Formula	Space group	System	Functional	Remark	Result
ordered In0.375Ga0.625As	R3m	neutral missing As atom (site 3 of 8), supercell size: 48 atoms	DFT (r2SCAN)	doubtful: the cells may differ in a second way, such as a distortion that only some of them made, so their differences needn't come from the stated change	mean outward shift of the defect site's first shell of neighbours -0.168 Å; largest shift of a host atom 0.625 Å
Nb6WRh	I4/mmm	(1 0 0) surface, thickness t = 4.6 Å	DFT (r2SCAN)	-	surface energy 2.45 J/m2
rhombohedral BiAlO3	R3c	Sb incorporated on the Bi sublattice, dopant: Sb, 12.5%	hybrid DFT (HSE06)	-	lattice constant a 5.370 Å; lattice constant c 13.44 Å; mean distance from the doped site to its 6 nearest neighbours 2.377 Å; change in volume per atom 0.544 %
W7Ni6	R-3m	-	MEAM (force field)	-	lowest optical phonon at the zone centre (negative if imaginary) 163.5 cm⁻¹